tetragonal TbRbS2 (#140) by r²SCAN+rVV10 (remark: 4f moments left out) -> net magnetization 0.00 μB/atom
NaTiVO4 (P21/m) by r2SCAN meta-GGA -> net magnetization 0.00 μB/atom
cubic TcAg2Cl6 (#225) by r²SCAN+rVV10 -> net magnetization 0.00 μB/atom
rhombohedral PtMgO3 (#161) by vdW-DF-cx -> net magnetization 0.00 μB/atom
Mn2F5 (Cmcm) by r²SCAN+U -> net magnetization 0.00 μB/atom
Rb2AgCrCl6 (P-3m1) by r²SCAN+U -> net magnetization 0.00 μB/atom
TcCoNi (Pnma) by DFT (PBEsol) -> net magnetization 0.00 μB/atom
orthorhombic PbKBrF2 (#63) by r²SCAN+rVV10 -> net magnetization 0.00 μB/atom
tetragonal FeSrSi2O6 (#87) by r²SCAN+U -> net magnetization 0.00 μB/atom
monoclinic CoGeO3 (#15) by r²SCAN+U -> net magnetization 0.00 μB/atom
BaAlSiH (P3m1) by DFT (PBE) -> net magnetization 0.00 μB/atom
monoclinic Ge5F12 (#14) by r²SCAN+rVV10 -> net magnetization 0.00 μB/atom
trigonal Mn4Cs3Sb2Cl17 (#164) by r²SCAN+U+rVV10 (remark: the magnetic order is undecided) -> net magnetization 0.77 μB/atom
Cu2Sb-type Fe2As by DFT (PBE) -> net magnetization 0.00 μB/atom
rhombohedral GeSe (R3m) by r²SCAN+rVV10 -> net magnetization 0.00 μB/atom
hexagonal SnRhY (#189) by r2SCAN meta-GGA -> net magnetization 0.00 μB/atom
hexagonal Pt2SrBaAs2 (#194) by r2SCAN meta-GGA -> net magnetization 0.00 μB/atom
Al2TiO5 (P-1) by r²SCAN+rVV10 -> net magnetization 0.00 μB/atom
rhombohedral Al6Mg2Ce2C7 (#166) by r2SCAN meta-GGA -> net magnetization 0.06 μB/atom
tetragonal Ni2La3O7 (#139) by r²SCAN+U (remark: the magnetic order is undecided) -> net magnetization 0.25 μB/atom
CsKCuP (Ama2) by r2SCAN meta-GGA -> net magnetization 0.00 μB/atom
tetragonal MoO5P (#85) by r²SCAN+rVV10 -> net magnetization 0.00 μB/atom
Li2Mg3Mn2N4 (Pmm2) by r2SCAN meta-GGA -> net magnetization 0.00 μB/atom
orthorhombic BiNaF4 (#59) by HSE06 hybrid DFT -> net magnetization 0.00 μB/atom